1. Cu3GeS4 (I-42m): r2SCAN+rVV10 total magnetic moment per atom 0.00 μB per atom
2. Ca7Sc16VSe32 (#12), (001) facet: r2SCAN (remark: may be polar) surface formation energy 0.58 J/m²
3. Rb2ErCl5 (#62): r2SCAN+rVV10 volumetric mass density 3.55 g/cm³, energy above the lowest-energy combination of other phases 8 meV per atom
4. TlYO3 (#161): HSE06 total magnetic moment per atom 0.00 μB per atom
5. Tl2Mo2TeO9 (C2/c): r2SCAN+rVV10 bulk elastic modulus 37 GPa
6. AgIrS2 (#11), neutral Ag vacancy defect (VAg): r2SCAN change in total cell magnetization due to one vacancy 0.00 μB
7. BaGa2O4 (#173), (10-10) facet: r2SCAN surface formation energy 1.36 J/m²
8. Fe6GeSi (#123): r2SCAN volumetric mass density 7.77 g/cm³, energy above the lowest-energy combination of other phases 40 meV per atom, cohesive energy (E_coh) 4.67 eV/atom, DOS at EF 0.72 per eV per atom
9. SrPd5 (P6/mmm), (11-20) surface: r2SCAN surface formation energy 1.38 J/m²
10. Sc2IrGa8 (P4/mmm), (100) surface: r2SCAN surface formation energy 1.15 J/m²
11. LiTmSiO4 (#62): HSE06 (remark: 4f levels left out) calculated minimum direct band gap 6.71 eV, calculated Eg (with SOC) 6.64 eV
12. ZrMnGe (#189): PBEsol maximum local magnetic moment 2.52 μB, μ0M 0.56 T, absolute spin polarisation at the Fermi level 30 %, lowest energy among non-FM spin configurations, referenced to FM 6 meV per magnetic atom